Ta7O13N3 (space group R3m) by DFT (r2SCAN) -> energy gain on self-trapping of an excess electron 0.44 eV, depth of the electron polaron state below the conduction band minimum 1.11 eV, energy gain from electron self-localization on a metal or metalloid atom 0.44 eV
WO$_{3}$ (tungstic oxide) (space group P6$_{3}$cm, no. 185) by DFT (r2SCAN) (remark: no self-trapped carrier was found) -> energy gain on self-trapping of an excess electron 0.00 eV